Formula	Space group	System	Theory	Remark	Binding energy to the dislocation (positive if they attract, Fermi level at mid-gap, charge 0 at the core and +1 in the bulk) [eV]
hexagonal SiC	P6$_3$mc, No. 186	Si vacancy at the a-type threading edge dislocation, 4H stacking, [0001] line with b = 1/3⟨11-20⟩, glide on (1-100), lowest-energy reconstruction found for the core, single defect per 10.1 Å length of dislocation	dielectric-dependent r²SCAN hybrid on r²SCAN geometries	the same calculation in r2SCAN missed its lab check in Si; may not be converged with the cell's size; a better reconstructed core would probably bind less; a neighbour fills the vacancy at the core or in the bulk	6.12